Computed values

1. indium gallium oxide (amorphous, 3 In per 1 Ga), O atom (of a hydroxyl; neighbours In at 2.18 Å (which has 6 O), In at 2.20 Å (5 O), In at 2.33 Å (6 O); H at 0.971 Å; 0.97 Å from the defect) at interstitial H (charge +1; as a hydroxyl; nearest metals In at 2.7 Å, In at 2.7 Å, In at 2.8 Å, Ga at 3.1 Å and In at 3.5 Å), broadened by 1 eV, energy scale aligned to the experimental peak of ZnO: r²SCAN with half a core hole (remark: not checked against measurements; a learned potential made the glass) peak cross-section of the O K-edge absorption (1st of 4 peaks) 1.13 Mb, peak cross-section of the O K-edge absorption (2nd of 4 peaks) 0.89 Mb, peak cross-section of the O K-edge absorption (3rd of 4 peaks) 0.89 Mb, peak cross-section of the O K-edge absorption (4th of 4 peaks) 0.48 Mb
2. Pca2_1 Hf0.5Zr0.5O2 (111) slab in vacuum (6 cation layers), polar axis c, Hf and Zr in alternate planes, with 1 × (OH⁻ added on the positive face and H⁺ added on the negative face), doped with 1 Ti for Hf per 45 Å² cell, dopants in the outermost cation layer at the polarization's positive face: LDA on r²SCAN+rVV10 geometries (remark: not checked against measurements) solution energy (taking up rutile TiO2 and giving off monoclinic HfO2) -0.005 eV per Ti